DFT results

compound	space group	theory	formation energy [eV per atom]
Sc2HfN	P3m1, #156	r²SCAN	-1.08
Li3W2N5	Cmc21, #36	r²SCAN+rVV10	-0.75
Cs5La2Th10Ga30	P6/mmm, #191	r²SCAN+rVV10	-0.57
CsRh8Si8	P4/m, #83	r²SCAN	-0.41
CoTi2Se4	C2/m, #12	r²SCAN	-1.09
BiW2Se3SBr2Cl	C2	r²SCAN	-0.76
V2Ag6C	R-3m, #166	r²SCAN	-0.11
Zr2Fe	I4/mcm	r²SCAN	0.01
Na2CdSiSe4	I-42m	HSE06+D3	-0.84
Ba4SrNiBi2	Pbam, #55	GGA-PBEsol	-0.59
Y4Ta12O35S	Pm, #6	r²SCANh	-3.25
Be2SiC2	P-4m2, #115	r²SCAN	-0.26